1. CdIn₄As₄S (space group R3m, #160), Co at the In position, 3a site at (0, 0, 0.2): r2SCAN+rVV10 with HSE06 band edges unpaired-spin count for q = 0 2, unpaired-spin count for q = -1 3
2. InGaN₂ (space group I4̄2d, #122), Mg at the In position: r2SCAN with HSE06 band edges (0/−) acceptor level above the valence band 0.04 eV, (0/−) acceptor level below the conduction band 1.45 eV